First-principles data

At the r2SCAN (on a learned potential's structures, which DFT didn't relax again where its forces were small, with any size correction from that potential's own relaxations) level, Ba₂NdSbO₆ (R-3, #148) (remark: here with no correction for the supercell's size) shows an interstitial Cu migration barrier along the lowest-energy path of 1.356 eV.

At the r²SCAN level, the SrPbS₂ (10-11) surface (R-3m, #166) shows a surface energy per unit area of 0.46 J m⁻².

At the r²SCAN level, the LiPd (11-20) surface (P-6m2, #187) shows a WF of 3.49 eV.

At the r²SCAN level, SrCu₅P₃ (Cmcm, #63) shows a bulk modulus K of 109 GPa.